Computed values

Task: estimate the r²SCAN result for an O atom (neighbours Ga at 1.90 Å (which has 4 O), Zn at 1.99 Å (3 O), Zn at 2.02 Å (4 O), Zn at 2.12 Å (4 O); 3.71 Å from the defect) at an O vacancy holding one H (charge 0; as H on metal; the missing O was bonded to 2 Ga and 1 Zn; nearest metals Ga at 1.7 Å, Ga at 1.9 Å, Zn at 2.3 Å, Zn at 3.0 Å and Zn at 3.3 Å) in amorphous GaZnO_x (Ga/Zn = 1/1) (remark: not checked against measurements; a learned potential made the glass; it may ionize in a larger cell; this form is never the stable one in HSE06).
Answer: isotropic ¹⁷O hyperfine coupling -42.0 MHz, principal ¹⁷O hyperfine value (smallest in size) -38.0 MHz, principal ¹⁷O hyperfine value (middle in size) -38.0 MHz and principal ¹⁷O hyperfine value (largest in size) -49.8 MHz

Task: estimate the r²SCAN result for an O atom (neighbours Zn at 1.88 Å (which has 2 O), Zn at 1.89 Å (4 O), Zn at 1.93 Å (4 O); 3.45 Å from the defect) at an O vacancy holding one H (charge 0; as H on metal; the missing O was bonded to 1 Ga and 3 Zn; nearest metals Ga at 2.0 Å, Zn at 2.0 Å, Zn at 2.5 Å, Zn at 2.5 Å and Zn at 2.8 Å) in amorphous Ga-Zn oxide (Ga:Zn = 1:2) (remark: not checked against measurements; a learned potential made the glass; this form is never the stable one in HSE06).
Answer: isotropic ¹⁷O hyperfine coupling -108 MHz, principal ¹⁷O hyperfine value (smallest in size) -87.0 MHz, principal ¹⁷O hyperfine value (middle in size) -87.0 MHz and principal ¹⁷O hyperfine value (largest in size) -151 MHz